Calculated properties

* Ga-substituted wurtzite Al0.67Sc0.33N (8.33% cation-site substitution), zero stress, one Al28Sc16Ga4N48 special quasirandom structure (SQS), single-domain: r2SCAN (remark: not checked against measurements) piezoelectric stress coefficient e33 2.35 C m⁻², piezoelectric stress coefficient e31 -0.70 C m⁻², piezoelectric stress coefficient e15 -0.24 C m⁻², e31,f piezoelectric coefficient of a substrate-clamped film -2.11 C m⁻²
* polar orthorhombic (Pca21) Hf0.5Zr0.5O2 with Ca on 3.12% of the cation sites and compensating vacancies on 1.56% of the O sites, (111) film at -3% biaxial strain, one quasi-random Zr16Hf15CaO63 cell, single domain, axis 1 the long one and 3 along the polarization as counted from fluorite: LDA (remark: not checked against measurements) piezoelectric stress coefficient e33 -2.83 C m⁻², piezoelectric stress coefficient e31 -0.34 C m⁻², piezoelectric stress coefficient e32 -2.11 C m⁻², piezoelectric stress coefficient e15 0.04 C m⁻², piezoelectric stress coefficient e24 0.85 C m⁻²
* polar orthorhombic ZrO2 (space group Pca2_1) with 12.5% of the cations replaced by Y and 6.25% by Mo, fully relaxed (zero stress), one Zr26Y4Mo2O64 SQS realization, single ferroelectric domain, Voigt axes 1 ∥ long lattice vector and 3 ∥ P counted from fluorite: PBEsol (remark: not checked against measurements) piezoelectric stress coefficient e33 -1.82 C m⁻², piezoelectric stress coefficient e31 -2.03 C m⁻², piezoelectric stress coefficient e32 -1.92 C m⁻², piezoelectric stress coefficient e15 -0.31 C m⁻², piezoelectric stress coefficient e24 0.75 C m⁻²
* Mg-substituted wurtzite BeO (41.7% cation-site substitution), zero stress, one Be28Mg20O48 special quasirandom structure (SQS), single-domain: r2SCAN (remark: not checked against measurements) piezoelectric stress coefficient e33 2.03 C m⁻², piezoelectric stress coefficient e31 -0.16 C m⁻², piezoelectric stress coefficient e15 -0.05 C m⁻², e31,f piezoelectric coefficient of a substrate-clamped film -1.16 C m⁻²
* w-Zn0.67Mg0.33O with 2.08% Zr and 2.08% compensating vacancies on the cation sublattice, zero stress, one Zn30Mg16ZrO48 special quasirandom structure (SQS), single-domain: HSE06 (remark: not checked against measurements) piezoelectric stress coefficient e33 1.60 C m⁻², piezoelectric stress coefficient e31 -0.51 C m⁻², piezoelectric stress coefficient e15 -0.37 C m⁻², e31,f piezoelectric coefficient of a substrate-clamped film -1.49 C m⁻²
* wurtzite GaN with Er on 41.7% of the cation sites, stress-free, one quasi-random Ga28Er20N48 cell, single domain: r2SCAN (remark: not checked against measurements) piezoelectric stress coefficient e33 1.83 C m⁻², piezoelectric stress coefficient e31 -0.57 C m⁻², piezoelectric stress coefficient e15 -0.29 C m⁻², e31,f piezoelectric coefficient of a substrate-clamped film -1.69 C m⁻²
* polar o-Hf0.5Zr0.5O2 with 12.5% of the cations replaced by Sb and 3.12% of the O sites left vacant as compensation, fully relaxed (zero stress), one Hf14Zr14Sb4O62 SQS realization, single ferroelectric domain, Voigt axes 1 ∥ long lattice vector and 3 ∥ P counted from fluorite: r2SCAN (remark: not checked against measurements; functionals disagree widely) piezoelectric stress coefficient e33 -3.32 C m⁻²
* polar orthorhombic ZrO2 (space group Pca2_1) with 6.25% of the cations replaced by La and 6.25% by Ta, fully relaxed (zero stress), one Zr28La2Ta2O64 SQS realization, single ferroelectric domain, Voigt axes 1 ∥ long lattice vector and 3 ∥ P counted from fluorite: r²SCAN+rVV10 (remark: not checked against measurements) piezoelectric stress coefficient e33 -1.92 C m⁻², piezoelectric stress coefficient e31 -1.96 C m⁻², piezoelectric stress coefficient e32 -1.88 C m⁻², piezoelectric stress coefficient e15 -0.27 C m⁻², piezoelectric stress coefficient e24 0.77 C m⁻²
* polar orthorhombic (Pca21) ZrO2 with La on 6.25% of the cation sites, Si on 3.12% of the cation sites and compensating vacancies on 1.56% of the O sites, stress-free, one quasi-random Zr29La2SiO63 cell, single domain, axis 1 the long one and 3 along the polarization as counted from fluorite: r2SCAN (remark: not checked against measurements; the polar phase is strongly distorted) piezoelectric stress coefficient e33 -1.17 C m⁻², piezoelectric stress coefficient e31 -1.55 C m⁻², piezoelectric stress coefficient e32 -1.76 C m⁻², piezoelectric stress coefficient e15 0.56 C m⁻², piezoelectric stress coefficient e24 1.40 C m⁻²
* polar o-ZrO2 with 6.25% of the cations replaced by La and 1.56% of the O sites left vacant as compensation, fully relaxed (zero stress), one Zr30La2O63 SQS realization, single ferroelectric domain, Voigt axes 1 ∥ long lattice vector and 3 ∥ P counted from fluorite: PBEsol (remark: not checked against measurements) piezoelectric stress coefficient e33 -1.58 C m⁻², piezoelectric stress coefficient e31 -1.49 C m⁻², piezoelectric stress coefficient e32 -1.79 C m⁻², piezoelectric stress coefficient e15 -0.28 C m⁻², piezoelectric stress coefficient e24 0.72 C m⁻²
* wurtzite Al0.67Sc0.33N with La on 16.7% of the cation sites, (0001) film at -2% biaxial strain, one quasi-random Al24Sc16La8N48 cell, single domain: LDA (remark: not checked against measurements) piezoelectric stress coefficient e33 1.90 C m⁻², piezoelectric stress coefficient e31 -0.84 C m⁻², piezoelectric stress coefficient e15 -0.71 C m⁻², e31,f piezoelectric coefficient of a substrate-clamped film -1.96 C m⁻²
* wurtzite-structure GaN containing 25 at.% calcium and 25 at.% titanium relative to total cations, zero stress, one Ga24Ca12Ti12N48 special quasirandom structure (SQS), single-domain: LDA (remark: not checked against measurements) piezoelectric stress coefficient e33 1.65 C m⁻², piezoelectric stress coefficient e31 -0.51 C m⁻², piezoelectric stress coefficient e15 -0.29 C m⁻², e31,f piezoelectric coefficient of a substrate-clamped film -1.53 C m⁻²
* wurtzite-structure GaN containing 8.33 at.% magnesium and 8.33 at.% hafnium relative to total cations, zero stress, one Ga40Mg4Hf4N48 special quasirandom structure (SQS), single-domain: HSE06 (remark: not checked against measurements) piezoelectric stress coefficient e33 1.23 C m⁻², piezoelectric stress coefficient e31 -0.48 C m⁻², piezoelectric stress coefficient e15 -0.28 C m⁻², e31,f piezoelectric coefficient of a substrate-clamped film -0.88 C m⁻²
* wurtzite-phase GaN, film orientation (0001), biaxial strain -1%, domain state: single: LDA (remark: not checked against measurements) piezoelectric stress coefficient e33 0.71 C m⁻², piezoelectric stress coefficient e31 -0.56 C m⁻², piezoelectric stress coefficient e15 -0.37 C m⁻², e31,f piezoelectric coefficient of a substrate-clamped film -0.74 C m⁻²
* polar orthorhombic (Pca21) ZrO2 with Ce on 12.5% of the cation sites, with the dopants filling adjacent cation planes in turn, normal to the polar phase's c axis, stress-free, Zr28Ce4O64 cell, single domain, axis 1 the long one and 3 along the polarization as counted from fluorite: PBEsol (remark: not checked against measurements) piezoelectric stress coefficient e33 -1.68 C m⁻², piezoelectric stress coefficient e31 -1.20 C m⁻², piezoelectric stress coefficient e32 -1.92 C m⁻², piezoelectric stress coefficient e15 -0.11 C m⁻², piezoelectric stress coefficient e24 0.75 C m⁻²
* wurtzite-structure AlN containing 16.7 at.% beryllium and 16.7 at.% hafnium relative to total cations, zero stress, one Al32Be8Hf8N48 special quasirandom structure (SQS), single-domain: r²SCAN+rVV10 (remark: not checked against measurements) piezoelectric stress coefficient e33 2.44 C m⁻², piezoelectric stress coefficient e31 -0.46 C m⁻², piezoelectric stress coefficient e15 -0.13 C m⁻², e31,f piezoelectric coefficient of a substrate-clamped film -1.64 C m⁻²
* wurtzite-structure GaN containing 25 at.% calcium and 25 at.% germanium relative to total cations, zero stress, one Ga24Ca12Ge12N48 special quasirandom structure (SQS), single-domain: PBEsol (remark: not checked against measurements) piezoelectric stress coefficient e33 1.08 C m⁻², piezoelectric stress coefficient e31 -0.43 C m⁻², piezoelectric stress coefficient e15 -0.24 C m⁻², e31,f piezoelectric coefficient of a substrate-clamped film -0.90 C m⁻²
* La-substituted wurtzite Al0.75Sc0.25N (8.33% cation-site substitution), (0001) film, -1% biaxial strain, one Al32Sc12La4N48 SQS, single-domain: LDA (remark: not checked against measurements) piezoelectric stress coefficient e33 2.33 C m⁻², piezoelectric stress coefficient e31 -0.72 C m⁻², piezoelectric stress coefficient e15 -0.55 C m⁻², e31,f piezoelectric coefficient of a substrate-clamped film -1.94 C m⁻²
* wurtzite-structure Al0.75Sc0.25N containing 2.08 at.% calcium and 2.08 at.% zirconium relative to total cations, zero stress, one Al34Sc12ZrCaN48 special quasirandom structure (SQS), single-domain: r2SCAN (remark: not checked against measurements) piezoelectric stress coefficient e33 2.15 C m⁻², piezoelectric stress coefficient e31 -0.67 C m⁻², piezoelectric stress coefficient e15 -0.28 C m⁻², e31,f piezoelectric coefficient of a substrate-clamped film -1.78 C m⁻²
* noncentrosymmetric orthorhombic Pca2₁ polymorph of HfO2, (111)-oriented film, ε = -1% (biaxial), monodomain, x1 along the long cell axis, x3 along P referenced to fluorite: r²SCAN+rVV10 (remark: not checked against measurements) piezoelectric stress coefficient e33 -1.53 C m⁻², piezoelectric stress coefficient e31 -1.34 C m⁻², piezoelectric stress coefficient e32 -1.46 C m⁻², piezoelectric stress coefficient e15 -0.18 C m⁻², piezoelectric stress coefficient e24 0.66 C m⁻²
* noncentrosymmetric orthorhombic Pca2₁ polymorph of Hf0.5Zr0.5O2, (111) film, -1% biaxial strain, Hf16Zr16O64 SQS cell, single domain, axis 1 = long axis, axis 3 ∥ P (fluorite reference): LDA (remark: not checked against measurements) piezoelectric stress coefficient e33 -1.81 C m⁻², piezoelectric stress coefficient e31 -1.09 C m⁻², piezoelectric stress coefficient e32 -1.56 C m⁻², piezoelectric stress coefficient e15 -0.14 C m⁻², piezoelectric stress coefficient e24 0.75 C m⁻²
* polar orthorhombic (Pca21) ZrO2 with Lu on 6.25% of the cation sites and compensating vacancies on 1.56% of the O sites, (111) film at -2% biaxial strain, one quasi-random Zr30Lu2O63 cell, single domain, axis 1 the long one and 3 along the polarization as counted from fluorite: PBEsol (remark: not checked against measurements) piezoelectric stress coefficient e33 -1.80 C m⁻², piezoelectric stress coefficient e31 -0.72 C m⁻², piezoelectric stress coefficient e32 -1.78 C m⁻², piezoelectric stress coefficient e15 -0.09 C m⁻², piezoelectric stress coefficient e24 0.81 C m⁻²
* polar orthorhombic Hf0.5Zr0.5O2 (space group Pca2_1) with 12.5% of the cations replaced by Sc and 12.5% by Nb, fully relaxed (zero stress), one Hf12Zr12Sc4Nb4O64 SQS realization, single ferroelectric domain, Voigt axes 1 ∥ long lattice vector and 3 ∥ P counted from fluorite: HSE06 (remark: not checked against measurements) piezoelectric stress coefficient e33 -1.53 C m⁻², piezoelectric stress coefficient e31 -2.77 C m⁻², piezoelectric stress coefficient e32 -1.92 C m⁻², piezoelectric stress coefficient e15 -0.50 C m⁻², piezoelectric stress coefficient e24 0.60 C m⁻²
* orthorhombic Pca2_1 Hf0.5Zr0.5O2 with Gd and Ti on 12.5% and 6.25% of the cation sites and compensating V_O on 3.12% of the O sites, fully relaxed (zero stress), one Hf13Zr13Gd4Ti2O62 SQS realization, single ferroelectric domain, Voigt axes 1 ∥ long lattice vector and 3 ∥ P counted from fluorite: LDA (remark: not checked against measurements; the polar phase is strongly distorted) piezoelectric stress coefficient e33 -0.79 C m⁻², piezoelectric stress coefficient e31 -0.32 C m⁻², piezoelectric stress coefficient e32 -0.58 C m⁻², piezoelectric stress coefficient e15 0.08 C m⁻², piezoelectric stress coefficient e24 0.76 C m⁻²